Simulation summary

[r²SCAN+rVV10] monoclinic WNiCa₂O₆ (P2₁/c, monoclinic), Pt on the Ni site (PtNi), 1 in 4: substitutional energy = 3.79 eV
[BLYP] orthorhombic Pd₂Nb (Immm, orthorhombic), (010) slab, 11.7 Å film (remark: doubtful: it includes the strain energy of another functional's geometry): surface formation energy = 1.77 J/m²
[PBEsol] tetragonal VMg₄O₅ (I4/m, tetragonal), (001) slab, 4.2 Å film (remark: not the ground state): maximum spin magnetic moment on a single atom = 2.208 Bohr magnetons
[r2SCAN] monoclinic AgAu₃Sr₂ (Cm, monoclinic), (010) slab, 9.4 Å film: surface formation energy = 0.84 J/m²
[PET-OMat-S (machine-learned potential)] rhombohedral Ga₂CuAu₄Sr (R3̄m, rhombohedral): elastic constant C44 = 11.30 GPa, Poisson's ratio (Hill) = 0.382, polycrystalline longitudinal sound velocity = 2.801 km s⁻¹, S-wave velocity of the polycrystalline material = 1.222 km s⁻¹, elastic Debye temperature θD = 151.1 K
[LDA] orthorhombic CuNiLaCa (Amm2, orthorhombic), (110) slab, 4.3 Å film: work function = 2.75 eV
[HISS] orthorhombic Ag₂GeS₂Te (Imm2, orthorhombic), (100) slab, 4.1 Å film: theoretical Eg = 2.68 eV
[r2SCAN] monoclinic Ni₅Ag₄ (C2/m, monoclinic): crystal density = 9.831 g cm⁻³, average distance from each atom to its closest neighbor = 2.516 angstrom, cell length a = 9.685 angstrom, unit-cell parameter b = 2.773 angstrom, cell parameter along the c axis = 9.732 angstrom, conventional unit cell angle β = 110.4 °
[r2SCAN] monoclinic HgSn₂PbSe₄ (P2/m, monoclinic): theoretical Eg = 0.00 eV
[LC-ωPBE] AlB5N6 (P3m1), Si substituting for B (site 3 of 5), 5% Si (remark: doubtful): theoretical largest energy gap near the Fermi level = 6.328 eV
[r2SCAN] tetragonal CuIr₄La₂Si₃ (P4̄m2, tetragonal), neutral missing Si atom (VSi) (5-fold site), 30-atom cell: DOS near EF (about ±0.4 eV) = 0.447 states/eV per atom
[HSE12s] hexagonal Ta₄C₂SbAs (P6̄m2, hexagonal): DOS near EF (about ±0.2 eV) = 0.374 states/eV per atom
[r2SCAN] rhombohedral Ti₅C₃P₂ (R3̄m, rhombohedral), neutral H at an interstitial site (Hᵢ), 40-atom cell, from the pure elements: defect formation enthalpy ΔHf = 0.78 eV
[SevenNet-l3i5 (machine-learned potential)] tetragonal Ta₂ZrBa₃O₉ (P4/mmm, tetragonal), N on the O site (NO) (site 2 of 4), 1 in 18: substitutional energy = 2.33 eV
[PBEsol] Sc4AsTe3 (I4/mmm), (100) surface, 5.7 Å film: surface formation energy = 0.39 J/m²
[r2SCAN] Ta2NbRu (Fm-3m), neutral Nb vacancy, 32-atom cell: DOS near EF (about ±0.4 eV) = 0.654 states/eV per atom
[HSEsol] rhombohedral CrSc₃S₆ (R3̄, rhombohedral), Br on the S site (BrS), 16.7% Br (remark: doubtful): theoretical largest energy gap near the Fermi level = 1.706 eV
[r2SCAN] orthorhombic ZrHf₅P₂As₂ (Amm2, orthorhombic): formation enthalpy = -0.94 eV atom⁻¹
[PBEsol] trigonal GaAuZr (P3m1, trigonal), neutral missing Ga atom (VGa), 54-atom cell, from the pure elements (remark: doubtful): defect formation enthalpy ΔHf = 2.80 eV
[r²SCAN-L] trigonal PbCoRuO₆ (P312, trigonal), neutral H at an interstitial site (Hᵢ), 27-atom cell: DOS near EF (about ±0.4 eV) = 0.398 states/eV per atom, degree of spin polarisation around EF = 36.23 %, total spin magnetic moment of the cell = 4.284 Bohr magnetons, maximum spin magnetic moment on a single atom = 1.149 Bohr magnetons
[PBEsol] Ti5TaCo4 (P4/mmm): net magnetization = 0.18 μ_B/atom
[optPBE-vdW] CsCl-type RuTi: DOS near EF (about ±0.4 eV) = 0.319 states/eV per atom
[r2SCAN] tetragonal CuNi₂Co (P4/mmm, tetragonal): polycrystalline longitudinal sound velocity = 5.822 km s⁻¹, S-wave velocity of the polycrystalline material = 3.039 km s⁻¹, elastic Debye temperature θD = 458.5 K
[PBEsol] ZrPtSe2Te2 (P-3m1): DOS near EF (about ±0.4 eV) = 0.324 states/eV per atom
[PBEsol] chalcopyrite silver gallium sulfide: theoretical largest energy gap near the Fermi level = 0.929 eV, theoretical gap between the highest occupied and lowest unoccupied levels = 0.929 eV [observed: band gap = 2.64 eV (chalcopyrite, 298 K, direct)]
[r²SCAN+SOC] Sr2Ir3Rh (R-3m), neutral Sr vacancy, 24-atom cell, from the pure elements: defect formation enthalpy ΔHf = 3.13 eV
[HSE06] Au5Ag (P-6m2), Ga substituting for Au (site 3 of 3), 20% Ga: DOS near EF (about ±0.4 eV) = 0.231 states/eV per atom
[BLYP] monoclinic Cu₁₀Pt₂PdCo (Pm, monoclinic): DOS near EF (about ±0.4 eV) = 0.484 states/eV per atom, degree of spin polarisation around EF = -30.29 %, maximum spin magnetic moment on a single atom = 1.507 Bohr magnetons
[r²SCAN+rVV10+SOC] tetragonal Al₂In₂Ti₃Hf (I4mm, tetragonal): formation enthalpy = -0.37 eV atom⁻¹
[r²SCAN+rVV10] monoclinic MoWS₂Te₂ (Pm, monoclinic), two-dimensional crystal, 2 layers: average distance from each atom to its closest neighbor = 2.509 angstrom, height difference Δz between the highest and lowest atoms = 10.64 angstrom, average interlayer spacing = 7.093 angstrom
[HISS] monoclinic Ti₆N₅ (C2/m, monoclinic), (110) slab, 8.5 Å film: work function = 3.11 eV
[r²SCAN+D3(BJ)-ATM] hexagonal PdPt₃ (P6₃/mmc, hexagonal), (0001) slab, 9.3 Å film: theoretical Eg = 0.00 eV